r2SCAN predicts that InSr2 (space group Pnma) has a volume of 39.4 Å³/atom. HSE06 gives AgYO2 (space group P2/c) a volume of 15.9 Å³/atom.